DFT results

An O atom (bonded to 1 Ga and 3 Zn; 2.87 Å from the defect) at an O vacancy holding one H (charge -1; as H on metal; the missing O was bonded to 1 In, 1 Ga and 1 Zn; nearest metals Ga at 1.8 Å, Zn at 2.1 Å, In at 2.3 Å, Zn at 2.9 Å and Zn at 3.2 Å) in amorphous InGaZnO$_4$ with a low mass density of 5.24 g cm⁻³ was studied in r²SCAN (remark: such values missed their lab check; a learned potential made the glass; it may ionize in a larger cell; metals trap two of the electrons, and in HSE06 such forms are almost never as stable as charge +1), where its C_Q (e²qQ/h) of ¹⁷O equals -2.63 MHz and its quadrupole asymmetry parameter η equals 0.88.